When Mn4FeC2 (space group C2) is calculated with r2SCAN, the electrons per atom (filled shells, Mn 3d) is 5.6, the band centre from the Fermi level (filled shells, Mn 3d) is -2.89 eV, the electrons per atom (filled shells, Fe 3d) is 6.6, the band centre from the Fermi level (filled shells, Fe 3d) is -2.84 eV, the electrons per atom (filled shells, C 2p) is 3.6 and the band centre from the Fermi level (filled shells, C 2p) is -4.96 eV.

When La6RhO12 (space group R-3) is calculated with r2SCAN, the electrons per atom (filled shells, O 2p) is 4.7 and the band centre from the valence band top (filled shells, O 2p) is -1.43 eV.

When Ba8PtAg2Au (space group P2/m) is calculated with r2SCAN, the electrons per atom (filled shells, Au 5d) is 9.8 and the band centre from the Fermi level (filled shells, Au 5d) is -4.88 eV.

We ran r2SCAN on CaGa2Sb2O7 (space group R32) and found that its electrons per atom (filled shells, Sb 5p) is 1.6, its band centre from the valence band top (filled shells, Sb 5p) is -3.11 eV, its electrons per atom (filled shells, O 2p) is 5.0 and its band centre from the valence band top (filled shells, O 2p) is -2.55 eV.

When SrPdAu4In (space group I-4m2) is calculated with r2SCAN, the electrons per atom (filled shells, In 5p) is 2.4 and the band centre from the Fermi level (filled shells, In 5p) is -3.79 eV.

We ran r2SCAN on La2Pt4Ge3Si (space group P-4m2) and found that its electrons per atom (filled shells, La 5d) is 2.2, its band centre from the Fermi level (filled shells, La 5d) is -2.86 eV, its electrons per atom (filled shells, La 4f) is 0.2, its band centre from the Fermi level (filled shells, La 4f) is -2.25 eV, its electrons per atom (filled shells, Pt 5d) is 8.9 and its band centre from the Fermi level (filled shells, Pt 5d) is -3.97 eV.

We ran r2SCAN+U on Li3MnSb4O12 (space group P1) and found that its electrons per atom (filled shells, Mn 3d) is 5.2, its band centre from the Fermi level (filled shells, Mn 3d) is -4.37 eV, its electrons per atom (filled shells, Sb 5s) is 0.8, its band centre from the Fermi level (filled shells, Sb 5s) is -10.64 eV, its electrons per atom (filled shells, Sb 5p) is 1.1 and its band centre from the Fermi level (filled shells, Sb 5p) is -7.92 eV.

When Nb2CoRh (space group P4/mmm) is calculated with r2SCAN, the electrons per atom (filled shells, Nb 4d) is 4.3, the band centre from the Fermi level (filled shells, Nb 4d) is -2.46 eV, the electrons per atom (filled shells, Co 3d) is 7.7, the band centre from the Fermi level (filled shells, Co 3d) is -2.51 eV, the electrons per atom (filled shells, Rh 4d) is 8.2 and the band centre from the Fermi level (filled shells, Rh 4d) is -2.97 eV.